[HSE06 on r2SCAN geometries] amorphous In-Ga-Zn oxide (In:Ga:Zn = 4:1:1), In atom (bonded to 5 O; 3.87 Å from the defect) at an O vacancy holding two H (charge 0; as two H on metals; the missing O was bonded to 4 In; nearest metals In at 2.1 Å, In at 2.2 Å, In at 2.3 Å, In at 2.4 Å and Ga at 3.2 Å) (remark: such values missed their lab check, which had only other elements; a learned potential made the glass): quadrupole coupling C_Q of ¹¹⁵In = -205 MHz